According to r2SCAN meta-GGA, CsAuTe (Cmcm) has a density of 5.852 g/cc, a mean NN distance of 2.960 Å, a cell length a of 7.678 Å, a lattice parameter b of 8.905 Å, a unit cell dimension c of 7.594 Å and an average Te-site bond length (2 nearest neighbors) of 2.597 Å.
According to r2SCAN meta-GGA, LuYInGa (P4mm) has a free-carrier plasma energy averaged over all directions of 4.441 eV, an intraband plasma frequency ωp (E ∥ ab) of 4.553 eV, a c-axis unscreened plasma energy of 4.208 eV, a mean ρ0 × λ over crystal directions of 16.81 10⁻¹⁶ Ω m², an in-plane ρ0 × λ (⊥ c) of 16.26 10⁻¹⁶ Ω m² and a product of resistivity and electron mean free path along the c direction of 18.03 10⁻¹⁶ Ω m².
At the optB88-vdW level, Hf₃NbAl₂C₂ (P3m1) shows a density of states within about 0.2 eV of the Fermi energy of 0.345 states/eV per atom.
According to GGA-PBEsol, HgRhNiIn (F-43m) (on the lattice of MgRhNiIn) has a net spin moment of 0.00 Bohr magnetons per atom.
At the GGA-PBEsol level, Ge₂HfO₄ (P4₂/mbc) shows a lowest q = 0 optical phonon frequency ν_opt (minus sign if imaginary) of 56.54 cm-1, a mean electronic dielectric constant ε∞ of 4.986, a static refractive index n(0) averaged over directions of 2.233 and a ne − no of 0.092.
According to HSE06 hybrid DFT, KHF₂ (R3̄m) has a calculated band gap of 8.74 eV.
At the DFT-LDA level, BaAgO₂ (Cmcm) shows a calculated band gap of 0.00 eV.
According to r2SCAN0, ordered Sn₀.₁Si₀.₉ (Imm2) (remark: doubtful) has a calculated min. direct gap of 1.628 eV.